Relaxed structures from a DFT study of Au on Si's site next to Se on Si's site in Si (Fd-3m)

They can include metastable forms, forms that only their symmetry keeps from distorting, and reference structures, such as a clean host or a free molecule. Many lattices were held, and may come from another functional. Learned potentials proposed many of the starting structures, and made any amorphous part.

A supercell with the defect (1 Au, 1 Se and 214 Si atoms, charge +2, net moment 1 μB), relaxed in HSE06:
216
Lattice="16.3327 0 0 0 0 16.3327 0 -16.3327 0" pbc="T T T"
Si 11.565 -15.66 0.684
Si 0.685 -15.648 0.697
Si 6.137 -15.641 0.695
Si 3.421 -12.912 0.708
Si 8.855 -12.929 0.682
Si 14.297 -12.933 0.683
Si 0.693 -10.197 0.694
Si 6.13 -10.203 0.684
Si 11.573 -10.211 0.68
Si 3.404 -7.478 0.683
Si 8.846 -7.487 0.681
Si 14.29 -7.49 0.673
Si 0.673 -4.769 0.686
Si 6.122 -4.76 0.68
Si 11.562 -4.771 0.677
Si 14.28 -2.053 0.697
Si 3.4 -2.037 0.684
Si 8.843 -2.042 0.674
Si 10.209 -14.291 2.042
Si 15.652 -14.289 2.049
Si 7.492 -11.567 2.042
Si 12.93 -11.572 2.042
Si 10.208 -8.85 2.04
Si 4.766 -8.841 2.042
Si 15.651 -8.846 2.044
Si 2.042 -6.124 2.043
Si 7.482 -6.125 2.04
Si 12.925 -6.134 2.033
Si 4.761 -3.403 2.043
Si 10.199 -3.408 2.033
Si 15.648 -3.412 2.046
Si 2.044 -0.681 2.049
Si 7.487 -0.682 2.044
Si 12.921 -0.685 2.046
Si 4.776 -14.285 2.056
Si 2.048 -11.557 2.056
Si 3.407 -15.651 3.404
Si 8.844 -15.651 3.397
Si 14.285 -15.654 3.398
Si 0.682 -12.926 3.404
Si 6.136 -12.924 3.411
Si 11.569 -12.932 3.401
Si 3.409 -10.197 3.411
Si 8.849 -10.209 3.404
Si 14.292 -10.214 3.403
Si 0.682 -7.489 3.397
Si 6.124 -7.484 3.404
Si 11.567 -7.492 3.4
Si 3.401 -4.764 3.401
Si 8.84 -4.766 3.4
Si 14.284 -4.779 3.395
Si 0.679 -2.048 3.398
Si 6.119 -2.041 3.403
Si 11.554 -2.049 3.395
Si 12.91 -3.422 4.744
Si 15.646 -0.687 4.748
Si 2.048 -14.284 4.758
Si 7.494 -14.288 4.764
Si 12.928 -14.296 4.76
Si 4.772 -11.561 4.765
Si 10.209 -11.572 4.763
Si 15.656 -11.573 4.77
Si 12.927 -8.856 4.76
Si 2.044 -8.838 4.764
Si 7.485 -8.847 4.762
Si 4.76 -6.124 4.763
Si 10.201 -6.132 4.758
Si 15.642 -6.144 4.751
Si 2.037 -3.405 4.761
Si 7.477 -3.406 4.761
Si 4.759 -0.677 4.77
Si 10.189 -0.69 4.751
Si 0.677 -15.656 6.098
Si 6.131 -15.652 6.119
Si 11.541 -15.649 6.098
Si 3.408 -12.925 6.119
Si 8.851 -12.93 6.127
Si 14.285 -12.938 6.128
Si 0.681 -10.201 6.118
Si 6.128 -10.205 6.129
Si 11.568 -10.214 6.124
Si 3.403 -7.482 6.128
Si 8.843 -7.49 6.124
Si 14.288 -7.5 6.121
Si 0.683 -4.792 6.098
Si 6.118 -4.764 6.124
Si 11.558 -4.774 6.12
Si 14.276 -2.057 6.085
Si 3.395 -2.047 6.129
Si 8.832 -2.045 6.121
Si 15.606 -3.459 7.427
Si 12.873 -0.727 7.427
Si 4.777 -14.279 7.471
Si 10.207 -14.297 7.487
Si 15.68 -14.298 7.48
Si 2.054 -11.554 7.469
Si 7.49 -11.568 7.485
Si 12.935 -11.573 7.489
Si 10.205 -8.855 7.482
Si 15.653 -8.853 7.485
Si 4.764 -8.842 7.486
Si 2.036 -6.125 7.487
Si 7.478 -6.128 7.482
Si 12.915 -6.147 7.474
Si 4.76 -3.398 7.489
Si 10.186 -3.418 7.474
Si 2.034 -0.652 7.481
Si 7.479 -0.68 7.486
Si 14.185 -15.635 8.73
Si 0.698 -2.147 8.73
Si 8.84 -15.652 8.845
Si 3.419 -15.644 8.838
Si 0.688 -12.911 8.835
Si 6.128 -12.926 8.848
Si 11.58 -12.94 8.843
Si 3.407 -10.204 8.848
Si 8.851 -10.213 8.848
Si 14.294 -10.212 8.849
Si 0.681 -7.493 8.845
Si 6.12 -7.481 8.848
Si 11.561 -7.5 8.846
Si 3.392 -4.752 8.843
Si 8.833 -4.771 8.846
Si 14.278 -4.799 8.837
Si 11.534 -2.054 8.837
Si 6.12 -2.039 8.849
Se 15.529 -0.804 10.093
Si 7.487 -14.287 10.208
Si 12.936 -14.311 10.23
Si 2.149 -14.178 10.162
Si 10.216 -11.579 10.21
Si 15.67 -11.564 10.209
Si 4.798 -11.534 10.205
Si 12.931 -8.854 10.207
Si 2.045 -8.845 10.208
Si 7.493 -8.84 10.204
Si 4.754 -6.116 10.21
Si 10.193 -6.139 10.2
Si 15.646 -6.141 10.204
Si 12.872 -3.461 10.168
Si 2.022 -3.397 10.231
Si 7.479 -3.402 10.207
Si 4.767 -0.662 10.21
Si 10.192 -0.687 10.204
Si 11.549 -15.66 11.566
Au 0.787 -15.551 11.607
Si 6.13 -15.643 11.575
Si 14.353 -12.972 11.559
Si 3.453 -12.879 11.582
Si 8.848 -12.929 11.57
Si 0.69 -10.202 11.574
Si 6.145 -10.188 11.574
Si 11.586 -10.227 11.566
Si 3.404 -7.485 11.57
Si 8.844 -7.488 11.57
Si 14.288 -7.494 11.571
Si 0.673 -4.784 11.566
Si 11.54 -4.792 11.575
Si 6.106 -4.746 11.566
Si 14.179 -2.154 11.594
Si 3.36 -1.98 11.56
Si 8.838 -2.045 11.571
Si 4.783 -14.275 12.935
Si 10.204 -14.29 12.933
Si 7.494 -11.562 12.932
Si 12.957 -11.596 12.938
Si 2.059 -11.548 12.935
Si 10.217 -8.855 12.931
Si 4.771 -8.838 12.932
Si 15.656 -8.847 12.93
Si 2.043 -6.129 12.933
Si 7.478 -6.116 12.931
Si 12.927 -6.132 12.927
Si 4.737 -3.376 12.939
Si 10.201 -3.406 12.927
Si 15.67 -3.408 12.926
Si 7.486 -0.677 12.931
Si 12.925 -0.662 12.926
Si 15.675 -14.258 13.064
Si 2.074 -0.661 13.068
Si 8.846 -15.652 14.293
Si 14.296 -15.672 14.318
Si 3.439 -15.609 14.34
Si 0.726 -12.894 14.339
Si 6.137 -12.92 14.3
Si 11.575 -12.938 14.29
Si 3.413 -10.194 14.3
Si 8.853 -10.207 14.293
Si 14.303 -10.214 14.29
Si 0.68 -7.487 14.293
Si 6.126 -7.479 14.294
Si 11.57 -7.491 14.292
Si 3.394 -4.758 14.29
Si 8.842 -4.763 14.292
Si 14.28 -4.763 14.287
Si 11.57 -2.053 14.287
Si 0.661 -2.04 14.321
Si 6.119 -2.03 14.29
Si 12.931 -8.854 15.648
Si 10.204 -6.129 15.649
Si 15.653 -6.123 15.647
Si 7.479 -3.402 15.649
Si 10.21 -0.68 15.647
Si 2.059 -14.274 15.7
Si 7.494 -14.287 15.657
Si 12.924 -14.288 15.666
Si 4.771 -11.562 15.658
Si 10.214 -11.569 15.653
Si 15.654 -11.55 15.679
Si 2.046 -8.839 15.657
Si 7.489 -8.844 15.652
Si 4.764 -6.119 15.653
Si 2.044 -3.411 15.667
Si 12.928 -3.405 15.655
Si 4.784 -0.679 15.68
Si 15.647 -0.686 15.69
